DFT results

Formula & Symmetry & Case & Functional & Remark & Maximum zone-center phonon frequency (no LO-TO splitting) [cm^-1] \\
\hline
beta-ZrSi & Cmcm & - & AM05 & without LO-TO splitting & 419 \\
monoclinic ordered Si₀.₅Sn₀.₂₅Ge₀.₂₅ & Cc & uniaxial strain ε = +2% along [001] & HSEsol & without LO-TO splitting & 486 \\
trigonal GaLaSi₂ & P-3m1 & - & HSE06 & without LO-TO splitting & 331 \\
rhombohedral Zn₃Mg₂Se₄Te & R3m & - & HSE06 & without LO-TO splitting & 336 \\